Relaxed structures from a DFT study of these cases:
- an N dangling bond (backed by three Ga) with added F near the interface of Si3N4 on the polar faces of GaN
- an N dangling bond (backed by three Ga) near the interface of Si3N4 on the polar faces of GaN

They can include metastable forms and reference structures, such as a clean host or a free molecule. Learned potentials proposed many of the starting structures, and made any amorphous part.

A periodic cell (FGa75H20N146Si50, net moment 2 μB), relaxed in r2SCAN:
292
Lattice="11.4786 0 0 -0.4415 11.4701 0 -0.2932 -0.2245 23.9293" pbc="T T T"
N 0.008 6.627 0.532
N 10.043 1.3 0.646
N 9.155 4.4 0.703
N 6.938 1.989 0.805
N 3.802 2.722 0.833
N 0.748 3.572 0.847
N 6.098 4.984 0.757
N 2.125 8.875 0.835
N 10.491 9.632 0.843
N 4.246 11.097 0.788
N 3.027 5.785 0.869
N 8.278 7.363 0.894
N 5.213 8.082 0.881
N 7.405 10.408 1.022
N 1.629 0.477 1.095
Ga 8.674 2.521 1.305
Ga 10.038 7.812 1.34
Ga 6.522 0.272 1.391
Ga 5.662 3.198 1.42
Ga 10.916 4.886 1.417
Ga 7.832 5.631 1.421
Ga 4.729 6.266 1.407
Ga 1.744 7.029 1.366
Ga 0.771 10.114 1.441
Ga 9.195 11.007 1.369
Ga 3.428 0.946 1.505
Ga 0.253 1.776 1.456
Ga 2.55 4.099 1.472
Ga 6.997 8.58 1.478
Ga 3.89 9.334 1.5
N 8.748 2.52 3.32
N 10.94 4.837 3.344
N 10.095 7.857 3.33
N 9.187 10.941 3.348
N 6.503 0.203 3.376
N 3.441 0.959 3.428
N 0.328 1.755 3.397
N 5.614 3.269 3.378
N 2.541 4.013 3.415
N 7.842 5.548 3.378
N 4.787 6.324 3.38
N 1.665 7.101 3.353
N 6.963 8.634 3.429
N 3.875 9.373 3.414
N 0.791 10.148 3.383
Ga 1.653 0.466 4.04
Ga 10.039 1.25 4.025
Ga 6.972 2.003 3.967
Ga 3.873 2.76 4.05
Ga 0.777 3.539 4.026
Ga 9.172 4.287 3.993
Ga 6.082 5.042 4.018
Ga 3.002 5.821 3.985
Ga -0.082 6.609 4.023
Ga 8.318 7.344 3.971
Ga 5.21 8.091 4.044
Ga 2.1 8.864 4.035
Ga 10.493 9.642 3.997
Ga 7.414 10.426 4.005
Ga 4.328 11.157 4.058
N 6.975 1.99 5.939
N 9.192 4.286 5.948
N 8.316 7.356 5.937
N 1.665 0.464 5.989
N 10.068 1.232 5.98
N 3.875 2.75 5.992
N 0.786 3.52 5.973
N 6.089 5.039 5.964
N 2.998 5.813 5.95
N -0.087 6.587 5.971
N 5.203 8.103 5.983
N 2.105 8.884 5.977
N 10.509 9.656 5.951
N 7.425 10.421 5.962
N 4.319 11.167 5.998
Ga 6.536 0.213 6.608
Ga 3.428 0.972 6.639
Ga 0.353 1.743 6.644
Ga 8.732 2.505 6.593
Ga 5.651 3.254 6.6
Ga 2.554 4.035 6.614
Ga 10.953 4.799 6.605
Ga 7.859 5.569 6.558
Ga 4.762 6.308 6.599
Ga 1.688 7.09 6.6
Ga 10.072 7.88 6.598
Ga 6.982 8.628 6.572
Ga 3.875 9.376 6.613
Ga 0.785 10.153 6.641
Ga 9.188 10.915 6.617
N 8.737 2.503 8.545
N 5.647 3.243 8.549
N 7.86 5.574 8.499
N 4.77 6.295 8.547
N 1.699 7.093 8.54
N 6.979 8.631 8.518
N 6.527 0.198 8.566
N 3.429 0.971 8.588
N 0.371 1.734 8.611
N 2.559 4.025 8.568
N 10.975 4.796 8.554
N 10.089 7.909 8.55
N 3.875 9.362 8.552
N 0.799 10.152 8.605
N 9.195 10.913 8.576
Ga 9.184 4.309 9.13
Ga -0.073 6.608 9.143
Ga 8.316 7.359 9.125
Ga 5.219 8.088 9.142
Ga 10.065 1.232 9.2
Ga 6.972 1.983 9.192
Ga 3.88 2.756 9.226
Ga 6.112 5.025 9.158
Ga 2.998 5.807 9.204
Ga 2.12 8.861 9.228
Ga 7.424 10.399 9.191
Ga 4.301 11.144 9.187
Ga 1.689 0.447 9.296
Ga 0.816 3.521 9.253
Ga 10.525 9.682 9.29
N 8.333 7.38 11.04
N 10.049 1.245 11.138
N 9.183 4.347 11.052
N 6.129 4.987 11.109
N 2.995 5.806 11.148
N -0.072 6.64 11.062
N 5.237 8.051 11.078
N 4.264 11.095 11.121
N 6.977 1.96 11.157
N 3.883 2.758 11.177
N 0.816 3.531 11.248
N 2.138 8.831 11.18
N 7.417 10.396 11.157
N 1.704 0.431 11.275
N 10.542 9.744 11.322
Ga 6.465 0.155 11.721
Ga 8.757 2.569 11.691
Ga 10.946 4.871 11.654
Ga 7.857 5.627 11.722
Ga 4.788 6.257 11.707
Ga 10.079 7.9 11.739
Ga 6.989 8.59 11.708
Ga 5.656 3.219 11.776
Ga 1.664 7.051 11.818
Ga 3.922 9.283 11.758
Ga 3.477 0.966 11.874
Ga 0.335 1.714 11.857
Ga 2.595 4.056 11.929
Ga 9.114 11.002 11.871
Ga 0.921 10.101 12.01
H 3.755 1.117 13.45
H 0.183 1.526 13.393
N 8.923 2.953 13.54
N 6.103 -0.016 13.554
N 10.783 5.196 13.586
N 8.074 5.778 13.64
N 5.019 6.106 13.599
N 9.992 7.817 13.638
N 6.984 8.29 13.6
N 1.398 7.111 13.743
N 4.062 8.672 13.747
N 2.962 4.279 13.798
N 9.021 -0.018 13.922
N 5.586 3.129 13.861
N 1.586 9.796 13.942
H -0.02 4.532 13.998
H 6.562 3.374 14.072
Si 9.139 4.569 14.081
H 4.256 9.611 14.13
Si 8.395 7.42 14.16
Si 5.5 7.611 14.202
Si 4.569 4.648 14.348
Si -0.223 6.83 14.267
H 0.468 2.666 14.435
Si 2.388 8.316 14.48
H 9.329 10.959 14.465
Si 5.607 1.32 14.581
Si 6.961 11.157 14.624
Si 8.834 1.706 14.69
N 0.569 3.398 15.143
Si 0.91 10.579 15.228
N 7.264 1.361 15.28
Si 2.191 3.905 15.267
N 1.539 0.789 15.467
N 10.682 10.622 15.623
N 9.204 4.313 15.748
N 3.387 2.734 15.839
N 4.665 0.45 15.905
N 10.115 1.83 15.856
N 5.696 7.647 15.914
N 8.461 7.848 15.872
N 6.598 10.17 15.947
N -0.386 6.778 16.017
N 4.73 4.831 16.076
Si -0.094 0.787 16.221
Si 10.626 3.449 16.157
N 2.806 8.022 16.171
Si 3.028 1.169 16.256
H 9.057 5.108 16.355
N 1.97 5.246 16.408
Si 7.036 8.584 16.47
Si 9.806 7.569 16.901
Si 4.376 7.921 16.907
N 1.282 10.008 16.875
Si 5.273 10.858 16.934
Si 4.574 3.335 16.961
H 6.458 2.043 17.078
Si 3.473 5.384 17.2
Si 0.51 5.744 17.152
Si -0.376 10.187 17.258
N 4.238 9.571 17.527
N 11.084 4.21 17.594
Si 2.505 9.159 17.594
N 5.723 2.358 17.716
H 6.809 6.031 17.824
N -0.149 0.31 17.927
N 2.582 1.343 17.898
N 10.298 8.907 17.925
N 9.396 6.427 18.101
N 4.083 6.686 18.108
N 6.817 0.1 18.21
N 3.544 3.992 18.19
N 7.063 8.764 18.189
H 2.002 0.621 18.298
H 8.738 2.169 18.372
N 0.6 6.742 18.593
Si 7.918 5.972 18.786
N 9.584 2.209 18.934
Si 2.739 2.708 18.91
Si 7.357 10.36 18.932
Si 10.047 3.876 19.012
Si 5.863 1.275 19.176
Si 10.341 0.728 19.31
N 8.358 4.424 19.345
N 2.115 8.838 19.333
Si 10.568 6.494 19.388
N 8.978 10.686 19.463
Si 10.095 9.302 19.621
Si 6.506 8.115 19.749
Si 4.284 6.25 19.83
Si 1.608 7.259 19.937
N 4.99 -0.15 19.999
N 3.954 2.2 20.011
N 1.434 3.048 19.98
N 10.946 4.936 20.057
N 5.436 4.87 20.172
N 2.573 5.858 20.273
N 7.482 6.822 20.251
N 9.869 7.773 20.332
N 4.898 7.903 20.297
N 6.441 2.439 20.398
Si 7.137 4.004 20.45
N 6.701 9.713 20.407
N 2.153 0.309 20.48
Si 1.156 4.644 20.609
N -0.041 9.896 20.556
Si 1.697 10.055 20.564
Si 3.782 0.686 20.792
Si 4.925 3.328 20.755
Si 4.755 9.683 20.838
N 10.976 1.064 20.891
Si 1.112 1.596 20.976
H -0.394 10.744 21.017
Si 8.692 7.237 21.457
H 0.141 8.199 21.518
N 0.688 7.339 21.55
N 3.095 9.842 21.701
Si 7.184 10.067 22.06
N 7.36 4.272 22.187
N 8.416 0.163 22.282
N 0.782 4.786 22.32
N 9.561 5.941 22.33
N 4.482 3.607 22.394
N 8.118 8.607 22.398
H 7.649 0.818 22.468
N 4.047 0.915 22.474
N 1.633 2.218 22.543
H 5.468 6.091 22.539
N 5.478 10.094 22.462
Si 9.959 1.043 22.577
N 10.145 2.923 22.581
Si -0.16 6.194 22.648
F 11.057 -0.152 22.944
Si 8.969 4.305 22.862
Si 5.77 4.704 22.939
Si 3.395 2.384 23.04
Si 0.357 3.306 23.042
Si 3.996 10.801 22.971
H 8.058 8.227 23.361
H 1.883 8.646 23.741
H 4.943 7.905 23.791
H 10.2 9.461 23.754

A periodic cell (FGa75H20N146Si50, charge -2), relaxed in r2SCAN:
292
Lattice="11.4786 0 0 -0.4415 11.4701 0 -0.2932 -0.2245 23.9293" pbc="T T T"
N 0.016 6.612 0.54
N 10.064 1.286 0.639
N 7.453 10.384 0.592
N 9.155 4.398 0.713
N 6.949 1.983 0.847
N 3.798 2.717 0.845
N 0.752 3.557 0.846
N 6.1 4.972 0.774
N 4.241 11.099 0.807
N 1.659 0.451 0.948
N 3.036 5.782 0.892
N 5.229 8.083 0.885
N 2.131 8.863 0.857
N 10.52 9.61 0.868
N 8.298 7.352 0.958
Ga 6.582 0.209 1.286
Ga 8.695 2.503 1.288
Ga 9.168 10.966 1.308
Ga 0.34 1.679 1.411
Ga 5.65 3.17 1.424
Ga 10.925 4.859 1.417
Ga 7.833 5.622 1.436
Ga 4.742 6.27 1.411
Ga 1.75 7.031 1.369
Ga 10.065 7.806 1.355
Ga 7.03 8.649 1.408
Ga 0.803 10.19 1.43
Ga 3.353 0.916 1.498
Ga 2.549 4.088 1.469
Ga 3.893 9.335 1.5
N 6.529 0.171 3.317
N 8.759 2.513 3.318
N 10.105 7.844 3.349
N 9.181 10.925 3.309
N 3.461 0.957 3.447
N 0.331 1.748 3.394
N 5.616 3.261 3.389
N 2.544 4.006 3.424
N 10.944 4.83 3.351
N 7.844 5.535 3.395
N 4.797 6.318 3.391
N 1.671 7.089 3.366
N 6.97 8.646 3.387
N 3.88 9.362 3.421
N 0.795 10.126 3.408
Ga 6.979 1.974 3.916
Ga 8.314 7.349 3.936
Ga 1.663 0.455 3.998
Ga 10.053 1.232 3.988
Ga 3.875 2.743 4.045
Ga 0.776 3.516 4.012
Ga 9.178 4.273 3.988
Ga 6.086 5.028 4.017
Ga 3.008 5.811 3.976
Ga -0.074 6.599 4.024
Ga 5.229 8.094 4.021
Ga 2.1 8.86 4.03
Ga 10.501 9.642 3.976
Ga 7.425 10.42 3.985
Ga 4.35 11.157 4.023
N 6.979 1.978 5.92
N 8.317 7.352 5.927
N 1.671 0.458 5.983
N 10.071 1.222 5.97
N 3.88 2.747 6
N 0.791 3.516 5.976
N 9.197 4.279 5.953
N 6.094 5.032 5.971
N 3.004 5.807 5.955
N -0.082 6.58 5.981
N 5.214 8.097 5.977
N 2.114 8.874 5.986
N 10.509 9.651 5.951
N 7.431 10.415 5.956
N 4.332 11.16 5.988
Ga 7.865 5.567 6.545
Ga 6.543 0.207 6.592
Ga 3.434 0.961 6.616
Ga 0.358 1.732 6.622
Ga 8.736 2.492 6.572
Ga 5.659 3.242 6.585
Ga 2.559 4.029 6.606
Ga 10.959 4.79 6.599
Ga 4.769 6.305 6.589
Ga 1.695 7.085 6.596
Ga 10.073 7.877 6.582
Ga 6.989 8.624 6.56
Ga 3.885 9.372 6.597
Ga 0.789 10.15 6.62
Ga 9.192 10.911 6.605
N 8.74 2.499 8.539
N 5.654 3.239 8.547
N 7.864 5.573 8.497
N 4.774 6.294 8.547
N 1.703 7.089 8.545
N 10.091 7.905 8.548
N 6.983 8.629 8.517
N 3.881 9.36 8.548
N 6.532 0.195 8.563
N 3.434 0.966 8.582
N 0.374 1.731 8.605
N 2.564 4.023 8.571
N 10.978 4.793 8.558
N 0.802 10.148 8.6
N 9.198 10.91 8.576
Ga 9.186 4.305 9.121
Ga -0.071 6.606 9.138
Ga 8.319 7.357 9.119
Ga 5.223 8.086 9.136
Ga 10.069 1.23 9.19
Ga 6.977 1.979 9.185
Ga 3.885 2.751 9.215
Ga 0.819 3.516 9.245
Ga 6.115 5.022 9.151
Ga 3.002 5.804 9.202
Ga 2.124 8.861 9.219
Ga 7.428 10.398 9.185
Ga 4.307 11.142 9.178
Ga 1.692 0.443 9.28
Ga 10.529 9.678 9.28
N 8.335 7.38 11.039
N 10.05 1.246 11.135
N 9.184 4.348 11.05
N 6.131 4.988 11.11
N -0.071 6.641 11.063
N 5.239 8.052 11.077
N 4.269 11.095 11.119
N 6.98 1.96 11.156
N 3.885 2.758 11.174
N 0.819 3.532 11.247
N 2.999 5.807 11.151
N 2.14 8.832 11.179
N 7.418 10.396 11.158
N 1.704 0.429 11.265
N 10.544 9.743 11.322
Ga 6.467 0.156 11.727
Ga 8.76 2.57 11.688
Ga 10.948 4.872 11.652
Ga 7.86 5.629 11.723
Ga 4.792 6.26 11.711
Ga 10.079 7.9 11.743
Ga 6.991 8.59 11.709
Ga 5.657 3.218 11.774
Ga 1.665 7.053 11.82
Ga 3.925 9.283 11.757
Ga 3.476 0.964 11.869
Ga 0.339 1.713 11.851
Ga 2.599 4.057 11.929
Ga 9.116 11.002 11.869
Ga 0.923 10.103 12.008
H 3.723 1.106 13.442
H 0.192 1.53 13.389
N 8.924 2.957 13.538
N 6.108 -0.004 13.563
N 10.784 5.201 13.587
N 8.075 5.784 13.643
N 5.023 6.115 13.605
N 9.989 7.821 13.643
N 6.985 8.296 13.601
N 1.396 7.119 13.746
N 4.063 8.679 13.749
N 2.962 4.289 13.799
N 9.023 -0.016 13.927
N 5.587 3.133 13.864
N 1.584 9.801 13.944
H -0.021 4.537 14.002
H 6.563 3.381 14.071
Si 9.141 4.574 14.083
H 4.255 9.618 14.134
Si 8.393 7.43 14.175
Si 5.503 7.622 14.216
Si -0.225 6.835 14.277
H 0.472 2.67 14.444
Si 4.569 4.657 14.353
Si 2.388 8.323 14.488
H 9.335 10.965 14.472
Si 5.622 1.327 14.602
Si 6.965 11.158 14.64
Si 8.842 1.71 14.691
N 0.57 3.409 15.144
Si 0.91 10.585 15.234
N 7.275 1.369 15.288
Si 2.192 3.916 15.274
N 1.543 0.795 15.468
N 10.683 10.629 15.625
N 9.203 4.315 15.748
N 10.124 1.836 15.848
N 3.39 2.743 15.835
N 4.674 0.462 15.915
N 5.7 7.665 15.926
N 8.457 7.86 15.884
N -0.392 6.783 16.022
N 6.602 10.179 15.966
N 4.728 4.841 16.076
Si -0.091 0.791 16.233
Si 10.627 3.455 16.164
N 2.808 8.029 16.172
Si 3.032 1.178 16.26
H 9.051 5.105 16.362
N 1.966 5.254 16.414
Si 7.039 8.598 16.515
Si 9.802 7.578 16.917
Si 4.377 7.932 16.921
N 1.279 10.011 16.873
Si 4.576 3.344 16.966
Si 5.285 10.869 16.969
H 6.47 2.058 17.102
Si 3.471 5.394 17.209
Si 0.503 5.75 17.166
Si -0.38 10.194 17.269
N 4.231 9.582 17.528
N 11.077 4.218 17.597
Si 2.5 9.166 17.605
N 5.725 2.372 17.724
H 6.806 6.041 17.837
N -0.151 0.319 17.928
N 2.586 1.359 17.895
N 10.296 8.914 17.932
N 9.388 6.435 18.112
N 4.079 6.694 18.112
N 6.812 0.108 18.242
N 3.546 3.999 18.186
N 7.055 8.773 18.23
H 2.032 0.63 18.318
H 8.705 2.172 18.408
N 0.589 6.747 18.6
Si 7.908 5.991 18.808
N 9.579 2.216 18.924
Si 2.746 2.72 18.92
Si 10.034 3.883 19.021
Si 7.323 10.363 19.037
Si 5.841 1.283 19.199
Si 10.337 0.735 19.329
N 8.347 4.433 19.349
N 2.095 8.847 19.324
Si 10.557 6.508 19.407
N 8.97 10.698 19.459
Si 10.072 9.32 19.635
Si 4.284 6.267 19.848
Si 6.499 8.139 19.818
Si 1.601 7.272 19.945
N 4.985 -0.13 20.008
N 3.964 2.202 20.011
N 1.436 3.072 19.962
N 10.937 4.944 20.059
N 5.428 4.869 20.178
N 2.566 5.869 20.272
N 7.474 6.821 20.274
N 9.85 7.789 20.341
N 4.881 7.892 20.322
N 6.447 2.446 20.411
N 2.143 0.332 20.454
Si 7.128 4.023 20.463
N 6.673 9.712 20.499
N -0.05 9.91 20.546
Si 1.151 4.653 20.615
Si 1.684 10.076 20.562
Si 3.768 0.683 20.808
Si 4.923 3.329 20.777
N 10.981 1.1 20.884
Si 4.814 9.717 20.869
Si 1.106 1.617 20.97
H -0.411 10.728 21.051
N 0.674 7.344 21.547
Si 8.676 7.259 21.484
H 0.135 8.21 21.519
N 3.052 9.866 21.685
H 7.658 0.85 21.827
N 8.366 0.231 22.222
N 7.355 4.282 22.198
N 0.771 4.795 22.321
N 9.556 5.949 22.339
N 4.479 3.604 22.409
N 4.025 0.921 22.482
N 1.637 2.26 22.512
N 8.099 8.568 22.474
N 5.386 10.082 22.499
Si 9.874 1.037 22.614
N 10.129 2.937 22.585
H 5.457 6.083 22.559
Si 7.146 10.102 22.564
Si -0.17 6.197 22.657
Si 8.969 4.31 22.872
F 10.407 11.186 22.854
Si 0.348 3.306 23.042
Si 5.766 4.698 22.959
Si 3.918 10.792 22.991
Si 3.371 2.381 23.055
H 8.116 8.12 23.409
H 4.927 7.911 23.794
H 1.884 8.651 23.763
H 10.239 9.432 23.78

A periodic cell (FGa75H20N146Si50, charge -1, net moment 1 μB), relaxed in HSE06:
292
Lattice="11.4786 0 0 -0.4415 11.4701 0 -0.2932 -0.2245 23.9293" pbc="T T T"
N 0.007 6.619 0.53
N 10.066 1.287 0.626
N 9.158 4.397 0.703
N 6.949 1.986 0.84
N 3.805 2.715 0.837
N 0.754 3.559 0.841
N 6.1 4.979 0.763
N 4.256 11.091 0.789
N 3.026 5.78 0.901
N 8.286 7.362 0.912
N 5.22 8.078 0.902
N 2.128 8.867 0.865
N 10.509 9.621 0.881
N 1.651 0.448 0.958
N 7.413 10.406 1.061
Ga 8.697 2.506 1.301
Ga 6.505 0.271 1.401
Ga 0.346 1.692 1.417
Ga 5.654 3.186 1.424
Ga 10.928 4.863 1.412
Ga 7.837 5.626 1.425
Ga 4.73 6.261 1.418
Ga 1.743 7.032 1.373
Ga 10.05 7.813 1.353
Ga 0.803 10.188 1.448
Ga 9.226 10.999 1.377
Ga 3.346 0.915 1.489
Ga 2.55 4.083 1.471
Ga 7.001 8.566 1.501
Ga 3.888 9.335 1.509
N 8.756 2.512 3.322
N 10.943 4.831 3.344
N 10.095 7.845 3.347
N 6.509 0.192 3.387
N 3.458 0.955 3.438
N 0.326 1.752 3.395
N 5.618 3.266 3.387
N 2.544 4.002 3.421
N 7.845 5.54 3.385
N 4.792 6.318 3.394
N 1.667 7.09 3.367
N 6.967 8.626 3.449
N 3.88 9.366 3.428
N 0.793 10.126 3.418
N 9.191 10.934 3.357
Ga 1.659 0.458 4.003
Ga 10.056 1.246 4.018
Ga 6.978 1.995 3.957
Ga 3.874 2.742 4.046
Ga 0.776 3.519 4.016
Ga 9.179 4.278 3.989
Ga 6.086 5.033 4.021
Ga 3.002 5.808 3.98
Ga -0.078 6.599 4.025
Ga 8.322 7.335 3.978
Ga 2.098 8.858 4.04
Ga 10.506 9.634 4
Ga 7.421 10.421 4.01
Ga 5.211 8.087 4.051
Ga 4.326 11.157 4.059
N 6.979 1.984 5.942
N 8.318 7.347 5.949
N 1.669 0.459 5.984
N 10.069 1.226 5.986
N 3.879 2.745 5.998
N 0.789 3.516 5.976
N 9.195 4.279 5.951
N 6.093 5.033 5.972
N 3.002 5.806 5.955
N -0.085 6.58 5.98
N 5.206 8.095 5.995
N 2.112 8.873 5.991
N 10.507 9.647 5.965
N 7.428 10.415 5.971
N 4.324 11.159 6.009
Ga 6.538 0.208 6.605
Ga 3.428 0.965 6.628
Ga 0.359 1.734 6.631
Ga 8.736 2.497 6.588
Ga 5.653 3.246 6.596
Ga 2.556 4.028 6.608
Ga 10.957 4.79 6.602
Ga 7.863 5.561 6.559
Ga 4.764 6.301 6.598
Ga 1.692 7.082 6.6
Ga 10.076 7.873 6.599
Ga 6.985 8.622 6.573
Ga 3.878 9.37 6.615
Ga 0.788 10.151 6.628
Ga 9.191 10.91 6.616
N 8.739 2.499 8.547
N 7.862 5.568 8.505
N 1.701 7.086 8.546
N 6.981 8.626 8.525
N 6.53 0.194 8.571
N 3.432 0.965 8.588
N 0.373 1.729 8.609
N 5.65 3.238 8.552
N 2.562 4.02 8.57
N 10.975 4.791 8.558
N 4.772 6.29 8.552
N 10.09 7.902 8.558
N 3.878 9.357 8.559
N 0.801 10.147 8.604
N 9.196 10.908 8.583
Ga 9.186 4.304 9.128
Ga -0.072 6.602 9.143
Ga 8.317 7.354 9.124
Ga 5.221 8.082 9.142
Ga 10.069 1.229 9.194
Ga 6.975 1.978 9.189
Ga 3.881 2.75 9.219
Ga 0.818 3.516 9.245
Ga 6.113 5.019 9.157
Ga 2.999 5.801 9.203
Ga 2.12 8.857 9.222
Ga 7.426 10.396 9.19
Ga 4.304 11.14 9.183
Ga 1.691 0.442 9.285
Ga 10.528 9.676 9.284
N 8.332 7.376 11.042
N 10.05 1.243 11.136
N 9.185 4.343 11.055
N 6.131 4.982 11.111
N -0.073 6.636 11.066
N 5.238 8.046 11.081
N 4.269 11.088 11.122
N 6.979 1.958 11.158
N 3.884 2.755 11.176
N 0.819 3.531 11.244
N 2.996 5.804 11.151
N 2.137 8.828 11.18
N 7.417 10.392 11.163
N 1.705 0.426 11.268
N 10.542 9.74 11.323
Ga 6.466 0.155 11.722
Ga 8.759 2.565 11.689
Ga 10.948 4.867 11.652
Ga 7.859 5.623 11.721
Ga 4.79 6.252 11.708
Ga 10.078 7.895 11.739
Ga 6.989 8.585 11.709
Ga 0.339 1.713 11.846
Ga 5.655 3.214 11.772
Ga 1.663 7.05 11.818
Ga 3.921 9.277 11.751
Ga 3.478 0.96 11.866
Ga 2.597 4.054 11.925
Ga 9.116 11 11.863
Ga 0.921 10.1 12.003
H 3.736 1.11 13.447
H 0.191 1.528 13.389
N 8.926 2.954 13.538
N 6.11 0.007 13.559
N 10.788 5.193 13.588
N 8.078 5.773 13.639
N 5.022 6.097 13.601
N 9.985 7.81 13.638
N 6.981 8.279 13.601
N 1.391 7.12 13.743
N 4.058 8.665 13.745
N 2.957 4.284 13.799
N 9.022 -0.008 13.929
N 5.582 3.125 13.869
N 1.583 9.798 13.943
H -0.021 4.533 14.006
H 6.554 3.377 14.076
Si 9.147 4.568 14.078
H 4.256 9.6 14.129
Si 8.392 7.412 14.162
Si 5.497 7.604 14.201
Si -0.229 6.829 14.268
Si 4.562 4.644 14.352
H 0.476 2.666 14.451
Si 2.384 8.321 14.481
H 9.329 10.973 14.473
Si 5.618 1.334 14.591
Si 6.963 11.173 14.63
Si 8.843 1.712 14.694
N 0.574 3.403 15.151
Si 0.916 10.585 15.232
N 7.272 1.371 15.287
Si 2.193 3.918 15.274
N 1.547 0.793 15.47
N 10.69 10.635 15.623
N 9.207 4.311 15.742
N 3.389 2.747 15.836
N 4.671 0.469 15.904
N 10.127 1.837 15.853
N 5.694 7.653 15.911
N 8.457 7.848 15.872
N 6.597 10.178 15.945
N -0.394 6.779 16.015
N 4.72 4.839 16.077
Si -0.083 0.795 16.224
Si 10.629 3.456 16.159
N 2.805 8.027 16.171
Si 3.035 1.182 16.257
H 9.056 5.101 16.352
N 1.963 5.254 16.415
Si 7.033 8.591 16.465
Si 9.803 7.573 16.903
Si 4.376 7.93 16.905
N 1.282 10.012 16.872
Si 5.276 10.87 16.936
Si 4.568 3.344 16.964
H 6.449 2.044 17.081
Si 3.466 5.393 17.203
Si 0.498 5.751 17.157
Si -0.374 10.196 17.259
N 4.234 9.58 17.511
N 11.075 4.226 17.592
Si 2.504 9.161 17.59
N 5.713 2.361 17.713
H 6.81 6.049 17.831
N -0.145 0.317 17.924
N 2.584 1.36 17.892
N 10.295 8.914 17.915
N 9.398 6.434 18.107
N 4.081 6.696 18.105
N 6.804 0.113 18.209
N 3.548 4.003 18.192
N 7.058 8.777 18.183
H 2.014 0.636 18.301
H 8.733 2.178 18.408
N 0.594 6.754 18.59
Si 7.92 5.985 18.795
N 9.601 2.224 18.929
Si 2.746 2.717 18.914
Si 7.351 10.375 18.927
Si 10.046 3.893 19.013
Si 5.837 1.291 19.18
Si 10.355 0.741 19.322
N 8.357 4.436 19.349
N 2.117 8.844 19.323
Si 10.568 6.51 19.399
N 8.977 10.701 19.448
Si 10.089 9.317 19.608
Si 6.502 8.128 19.744
Si 4.282 6.26 19.828
Si 1.603 7.268 19.932
N 4.988 -0.142 19.992
N 3.973 2.197 19.998
N 1.44 3.067 19.965
N 10.948 4.949 20.053
N 5.432 4.88 20.179
N 2.571 5.871 20.267
N 7.477 6.835 20.251
N 9.856 7.794 20.329
N 4.894 7.914 20.287
N 6.44 2.456 20.39
N 6.696 9.723 20.396
N 2.155 0.326 20.466
Si 7.13 4.024 20.455
N -0.034 9.909 20.521
Si 1.699 10.071 20.549
Si 1.154 4.655 20.611
Si 3.781 0.686 20.798
Si 4.926 3.333 20.763
Si 4.746 9.696 20.834
N 10.988 1.085 20.895
Si 1.118 1.616 20.975
H -0.395 10.723 21.031
N 0.67 7.338 21.526
Si 8.684 7.255 21.46
H 0.127 8.198 21.489
N 3.091 9.863 21.681
Si 7.167 10.089 22.046
N 7.359 4.278 22.188
N 8.36 0.199 22.252
H 7.585 0.859 22.339
N 0.769 4.794 22.315
N 9.552 5.954 22.325
N 4.485 3.603 22.397
N 8.096 8.624 22.394
N 5.463 10.094 22.447
N 4.053 0.922 22.471
N 1.65 2.26 22.512
H 5.461 6.084 22.546
Si 9.914 1.027 22.604
N 10.137 2.926 22.581
Si -0.172 6.196 22.646
F 10.413 11.163 22.842
Si 8.973 4.306 22.865
Si 5.769 4.698 22.946
Si 3.386 2.381 23.048
Si 0.356 3.306 23.04
Si 3.986 10.807 22.976
H 8.049 8.256 23.358
H 4.954 7.902 23.814
H 1.879 8.659 23.775
H 10.23 9.469 23.797
